(110) chalcopyrite silver gallium sulfide surface, 4.1 Å thick layer; SCAN (remark: doubtful: it includes the strain energy of another functional's geometry); γ$_{surf}$ 0.4 J m-2
pyrite-type NiS2 [Pa-3], (110) surface, 7.8 Å film; DFT-r2SCAN (remark: doubtful: it includes the strain energy of another functional's geometry); γ$_{surf}$ 0.6 J m-2
(111) aluminum surface, 20.9 Å thick layer; DFT-PBE; γ$_{surf}$ 0.9 J m-2; vs experimental value: Al (Fm-3m): mean surface energy = 0.98 J/m² (solid-vapor surface)
(110) half-Heusler BiNiMg surface [F$\bar{4}$3m, #216], 11.1 Å thick layer; DFT-PBE; γ$_{surf}$ 0.8 J m-2
(100) MoTi surface [Cmmm, #65], 9.4 Å thick layer; PET-MAD-S 1.6 (machine-learned potential); γ$_{surf}$ 2.7 J m-2
In2GaSb2As [Cm], (010) surface, 4.5 Å film; DFT-PBE; γ$_{surf}$ 0.3 J m-2
zinc-blende GaAs [F-43m], (110) surface, 10.1 Å film; DFT-PBEsol; γ$_{surf}$ 0.7 J m-2; vs experimental value: surface energy = 0.86 J/m² (zinc-blende, (110) face)
(11$\bar{2}$0) Al$_2$PAs surface [R3m, #160], 17.9 Å thick layer; MS2 (remark: doubtful: it includes the strain energy of another functional's geometry); γ$_{surf}$ 1.0 J m-2